Calculated properties

Calculations on Cd at the Ca position in Ca1 Ge2 Pt1 Zn1 (I-4m2) (sublattice concentration 1/5) with r2SCAN+SOC yield a N(E) within ~0.4 eV of EF of 0.314 states/eV per atom.

With DFT (LDA), we obtain for a neutral Zn vacancy (site 2 of 4) in YSc3Zn8 (P3m1) (36-atom cell) a N(E) within ~0.4 eV of EF of 0.852 states/eV per atom.